* (001)-oriented ferroelectric PbZr<sub>0.5</sub>Ti<sub>0.5</sub>O<sub>3</sub> film (P4mm) sandwiched between short-circuited cobalt-terminated CoAl(001) electrodes, 16 cation planes thick, ending in (Zr,Ti)O2 below and PbO above, ordered alloy, CsCl-type CoAl strained to fit the film, abrupt single-domain model, polarized away from the top interface, at the interface that the polarization points toward: r2SCAN+rVV10 (remark: not checked against measurements) number of contacts from film O to electrode Co, normalized by interface area 12.6 per nm², minimum d(O–Co) across the interface (film O, electrode Co) 1.96 Å, interatomic distance averaged over O(film)···Co(electrode) contacts 1.96 Å, number of contacts from film Ti to electrode Co, normalized by interface area 12.6 per nm², minimum d(Ti–Co) across the interface (film Ti, electrode Co) 2.57 Å, interatomic distance averaged over Ti(film)···Co(electrode) contacts 2.58 Å